Within DFT (LDA), BiBrSe [Pnma] (remark: doubtful: it includes the strain energy of another functional's geometry) is found to have a formation energy of -0.65 eV per atom.